r2SCAN+rVV10 run on (001)-oriented anatase TiO₂ after surface hydroxylation (4.7 × 10¹⁴ terminal OH groups/cm²), Ti atom (in I2Ti; bonded to 2 I, and to 2 O of the surface) of the adsorbed product of the step O-H* + O-TiI3* → (O)2TiI2* + HI (earlier: TiI4 binds at O-H and loses I as HI), surface coverage 0.78 nm⁻² (remark: the real surface's full reconstruction is left out; the product may have lower forms) finished: d(Ti–I) = 2.60 Å, titanium–oxygen bond distance to the surface = 1.76 Å, vertical position with respect to the top non-H surface atom prior to adsorption = 1.1 Å